{"compound": "Al7BN8", "space_group": "Cm", "system": "interstitial Ar, an ordered alloy", "method": "DFT-HSE06", "remark": "the carriers may be the host's own; a lower state may be missing; this method missed its lab check", "minimum stable charge q_min [e]": -2}
{"compound": "paratellurite (TeO2)", "system": "Mn substitutional on Te (MnTe)", "method": "DFT-HSE06", "remark": "this method missed its lab check", "minimum stable charge q_min [e]": -2}
{"compound": "ZrSiO4", "space_group": "I41/amd", "system": "W substitutional on Zr (WZr)", "method": "DD-RSH-CAM", "remark": "the carriers may be the host's own; a charge may not be stable", "minimum stable charge q_min [e]": -2}
{"compound": "Al3InP4", "space_group": "P-43m", "system": "Ir substitutional on In (IrIn), ordered alloy", "method": "DFT-HSE06", "remark": "a charge may not be stable", "minimum stable charge q_min [e]": -2}
{"compound": "monoclinic HfO2", "system": "interstitial Si (Si_i)", "method": "r²SCAN with HSE06 band edges", "remark": "a lower state may be missing", "minimum stable charge q_min [e]": -2}
{"compound": "cubic AlSb", "system": "Ca substitutional on Al (CaAl)", "method": "r²SCAN+rVV10 with HSE06 band edges", "remark": "this method missed its lab check", "minimum stable charge q_min [e]": -1}
{"compound": "2H-MoS2", "system": "Y substitutional on Mo (YMo)", "method": "DD-RSH-CAM", "remark": "this method missed its lab check", "minimum stable charge q_min [e]": -2}
{"compound": "Al7GaN8", "space_group": "Cm", "system": "interstitial Pd (Pd_i), ordered alloy", "method": "DD-RSH-CAM", "remark": "a lower state may be missing; a further charge may be stable; this method missed its lab check", "minimum stable charge q_min [e]": -2}
{"compound": "Al2SbAs", "space_group": "P-4m2", "system": "interstitial W, an ordered alloy", "method": "DFT-HSE06", "remark": "a lower state may be missing; a further charge may be stable; this method missed its lab check", "minimum stable charge q_min [e]": 0.00}
{"compound": "Aurivillius-phase Ta2Bi2SrO9", "space_group": "Cmc21", "system": "Pt substitutional on Ta (PtTa)", "method": "r²SCAN with HSE06 band edges", "remark": "a lower state may be missing; a further charge may be stable", "minimum stable charge q_min [e]": -3}
{"compound": "Al2MgO4 spinel", "system": "Er substitutional on Mg (ErMg)", "method": "DD-RSH-CAM", "remark": "a lower state may be missing; a further charge may be stable; this method missed its lab check", "minimum stable charge q_min [e]": -1}
{"compound": "GaAl3P4", "space_group": "P-43m", "system": "interstitial As, an ordered alloy", "method": "DFT-HSE06", "remark": "a lower state may be missing; a further charge may be stable; this method missed its lab check", "minimum stable charge q_min [e]": -1}
{"compound": "ferroelectric TaLiO3", "space_group": "R3c", "system": "Re substitutional on Ta (ReTa)", "method": "DFT-HSE06", "remark": "a charge may not be stable", "minimum stable charge q_min [e]": -2}
{"compound": "Mg3CdTe4", "space_group": "P-43m", "system": "interstitial F, an ordered alloy", "method": "DD-RSH-CAM", "remark": "a lower state may be missing; a further charge may be stable; this method missed its lab check", "minimum stable charge q_min [e]": -1}